Simulation summary

We ran r2SCAN on Sr2Sn(OH)8 (P21/c, #14) and found that its single-axis rms displacement u_rms (Sr, 298 K) is 0.093 angstrom, its single-axis rms displacement u_rms (Sn, 298 K) is 0.078 angstrom, its single-axis rms displacement u_rms (O, 298 K) is 0.108 angstrom and its single-axis rms displacement u_rms (H, 298 K) is 0.167 angstrom.
We ran r2SCAN+U on NiVF6 (P-1, #2) and found that its vibrational free energy at 50 K is 57 meV atom⁻¹, its vibrational free energy at 100 K is 56 meV atom⁻¹, its vibrational free energy at 200 K is 45 meV atom⁻¹, its vibrational free energy at 298 K is 27 meV atom⁻¹, its vibrational free energy at 600 K is -68 meV atom⁻¹ and its vibrational free energy at 1000 K is -250 meV atom⁻¹.
We ran r2SCAN on SrHBr (P4/nmm, #129) and found that its specific heat at constant volume at 298 K is 0.333 J/(g K).
We ran r2SCAN+U on Fe2O2(TeO3) (P21/c, #14) (at 300 K) and found that its third-order force as a percentage of the second-order force for classical thermal displacements is 16, its four-phonon scattering as a percentage of all scattering of heat-carrying phonons is 4 and its tunnelling contribution as a percentage of thermal conductivity is 12.
When hole carriers in ordered Hg0.2Cd0.8Te (R3m, #160) is calculated with HSE06+SOC, the 900 K Seebeck coefficient when doped to 1e+18 carriers per cubic centimeter is 469 μV K⁻¹, the 900 K Seebeck coefficient when doped to 1e+19 carriers per cubic centimeter is 368 μV K⁻¹, the 900 K Seebeck coefficient when doped to 1e+20 carriers per cubic centimeter is 186 μV K⁻¹ and the 900 K Seebeck coefficient when doped to 1e+21 carriers per cubic centimeter is 76 μV K⁻¹.
When the O 1s XPS peak of clinopyroxene MgGeO3 is calculated with HSE06, the binding energy E_B (E_VBM = 0) is 527.63 eV.
When Na2PbP2O7 (P-1) is calculated with r2SCAN, the electron polaron coupling constant α is 5.76, the Fröhlich electron-phonon coupling parameter for holes is 10.7 and the average longitudinal optical (LO) phonon energy is 43 meV.
We ran r2SCAN+rVV10 and r2SCAN on Tl5Se2I (I4/mcm) and found that its average longitudinal optical (LO) phonon energy is 14 meV.
We ran HSE06 on K2MnF5·H2O (P21/m) and found that its ion-clamped dielectric constant is 2.07, its refractive index is 1.44, its optical anisotropy Δn is 0.009, its electronic zero-frequency reflectivity R(0) is 0.033 and its electronic polarizability α_e is 9.23 Å³ per formula unit. In experiments on it, the refractive index is 1.425 (single crystal, at 589 nm, greatest principal value).
We ran r2SCAN on ScNiGa2 (Cmcm, #63) and found that its vibrational free energy at 50 K is 33 meV atom⁻¹, its vibrational free energy at 100 K is 30 meV atom⁻¹, its vibrational free energy at 200 K is 14 meV atom⁻¹, its vibrational free energy at 298 K is -14 meV atom⁻¹, its vibrational free energy at 600 K is -140 meV atom⁻¹ and its vibrational free energy at 1000 K is -367 meV atom⁻¹.
When Cu2HgSnTe3Se (Cm) is calculated with r2SCAN+rVV10, the E_form is -0.2 eV atom⁻¹.
We ran r2SCAN on ZrAsO4 (Cm, #8) and found that its computed minimum vertical gap between the valence and conduction bands is 4.59 eV.
We ran HSE06 on Co(VO)2(PO4)2 (P21/c, #14) and found that its ion-clamped dielectric constant is 3.63, its refractive index is 1.90, its optical anisotropy Δn is 0.198, its electronic zero-frequency reflectivity R(0) is 0.097 and its electronic polarizability α_e is 19.0 Å³ per formula unit.
When CuAlGeTe4 (I-4, #82) is calculated with r2SCAN and r2SCAN+rVV10 (remark: signs depend on the cell's orientation), the electronic EO coefficient r63^el is 7.02 pm/V, the electronic EO coefficient r41^el is 7.24 pm/V, the electronic EO coefficient r51^el is 2.29 pm/V and the electronic EO coefficient r13^el is 2.22 pm/V.
We ran r2SCAN on SrCaGe (Pnma, #62) (at 600 K) and found that its κ_L along a in a single 100 nm grain is 0.77 W/(m K), its κ_L along b in a single 100 nm grain is 0.86 W/(m K) and its c-axis κ_ph within one 100 nm crystallite is 0.85 W/(m K).
We ran r2SCAN on SrCu(TeO3)2 (C2/c, #15) (at 300 K) and found that its third-order force as a percentage of the second-order force for classical thermal displacements is 17, its four-phonon scattering as a percentage of all scattering of heat-carrying phonons is 9 and its tunnelling contribution as a percentage of thermal conductivity is 12.